Simulation summary

crystal	case	theory	remark	result
C at the Σ5 symmetric tilt grain boundary on the (210) plane with [001] tilt axis in fcc Ag	one solute atom per 0.75 nm²	RPBE	only its sign in r2SCAN was checked against measurements	Rice-Wang change in the work of separation per solute atom (negative if embrittling) (solute at its most stable site on either fracture surface) -0.04 eV
Al substituting for Si at the (114)[1-10] symmetric tilt grain boundary in C11b MoSi2	one solute atom per 0.81 nm²	DFT-r2SCAN	not checked against measurements; the host has moments that may be an artifact; the fracture surfaces are metastable	Rice-Wang change in the work of separation per solute atom (negative if embrittling) (solute left where the cleavage finds it) 0.19 eV; change in the work of separation per area (solute left where the cleavage finds it) 0.04 J/m²; free-surface segregation energy from a substitutional site in bulk MoSi2 (negative if bound) (solute left where the cleavage finds it) 0.16 eV
boron at the coincidence-lattice interface of copper (111) with the nitrogen-terminated (0001) face of WC-type TaN	one solute atom per 0.66 nm², matched at 4:3 surface cells, rotated by 30°, TaN strained by -0.6% and -0.6%	DFT-PBEsol	the same calculation in r2SCAN missed its lab check; an idealized interface, with no sites tried inside the TaN; the fracture surfaces are metastable	Rice-Wang change in the work of separation per solute atom (negative if embrittling) (solute on the TaN fracture surface) -1.43 eV
germanium at the coincidence-lattice interface of molybdenum (110) with the tantalum-terminated (0001) face of WC-type TaN	one solute atom per 1.05 nm², matched at 15:14 surface cells, rotated by 0.4°, TaN strained by 1.4% and -0.7%	DFT-r2SCAN	this method missed its lab check; an idealized interface, with no sites tried inside the TaN; the host has moments that may be an artifact	Rice-Wang change in the work of separation per solute atom (negative if embrittling) (solute on the Mo fracture surface) -1.21 eV; change in the work of separation per area (solute on the Mo fracture surface) -0.18 J/m²